First-principles data

With HSE06, on r2SCAN+rVV10's cells, we obtain for hexagonal KO2Ta (P63/mmc, #194) a HSE06 band gap change under 1% in-plane tensile strain of -282 meV. Calculations on Hf2ZrNi9 (R-3m) (double counting: fixed, bands: pbesol, kelvin: 600) with PBEsol+DMFT at 600 K with a fixed double counting, paramagnetic yield a charge gap of the paramagnetic DMFT solution of 0.0 eV, a m*/m_band (DMFT) of 1.25, a Sommerfeld coefficient γ per formula unit from DMFT of 11.6 mJ/(mol K²), a largest dynamically screened local magnetic moment along a single axis in the paramagnetic phase (DMFT) of 0.04 Bohr magnetons and a largest unscreened (instantaneous) local moment along one axis within DMFT of 1.02 Bohr magnetons. With r2SCAN, we obtain for Fe3CoGe4 (R3) a magnetization M of 0.0 μB per atom. With r2SCAN+rVV10, we obtain for orthorhombic AgBSe2 (Pna21, #33) a magnetization M of 0.0 μB per atom.